Computed values

- surface-hydroxylated m-HfO2(-111) (2.3 OH_t and 2.3 OH_br per nm²), F atom (bonded to C) of intact adsorbed CH2F2, adsorbed at a surface density of 0.76 × 10¹⁴ per cm²: PBEsol ΔSCF on r2SCAN+rVV10 geometries (remark: not checked against measurements) F 1s binding energy shift relative to F bonded to C in gas-phase CH2F2 -0.69 eV